Nb$_{2}$TaAsO$_{10}$ (Pm), -2% uniaxial strain along [010] by DFT (PBEsol) => strain energy 3.774 meV atom⁻¹, uniaxial tensile stress (negative in compression) -4.340 GPa
Ti$_{2}$Si$_{3}$C$_{5}$ (R3m), +2.4% biaxial strain in the (0001) plane, other dimensions held by r2SCAN meta-GGA => directionally averaged hole effective mass (harmonic mean) 2.114 m_0, strain energy 18.93 meV atom⁻¹, average in-plane normal stress (+ tensile, − compressive) 10.65 GPa
NbBiBa$_{2}$O$_{6}$ (P4/mmm) by MACE-MPA-0 (machine-learned potential) => volume 16.4 Å³ per atom
rock-salt HfN (Fm-3m) by DFT-LDA => K$_{0}$ 310 GPa; vs measured: bulk modulus = 306 GPa (rock salt)
Ga$_{3}$NPAs (Imm2) by PET-MAD-S 1.6 (machine-learned potential) => G$_{H}$ 57.80 GPa, Young's modulus E in the Hill approximation 144.8 GPa, isotropic Poisson ratio (VRH) 0.252, empirical Vickers hardness estimate 8.727 GPa, longitudinal sound velocity v$_{l}$ (polycrystalline) 5.816 km s⁻¹, isotropic aggregate V$_{S}$ 3.347 km s⁻¹
SrSe (Fm$\bar{3}$m), +2.4% shear strain between [001] and [110] by HSE06@PBE => calculated bandgap energy 2.96 eV; vs measured: unstrained SrSe (NaCl structure, Fm-3m): band gap = 3.81 eV (2 K, indirect, X-Gamma)
C14 Laves phase Fe$_{2}$Nb (P6$_{3}$/mmc), +2% biaxial strain in the (0001) plane by DFT (PBE) => volume 13.3 Å³ per atom
MnIr (P4/mmm), -2.4% biaxial strain in the (001) plane by DFT-LDA => magnetization M 0.00 μ_B/atom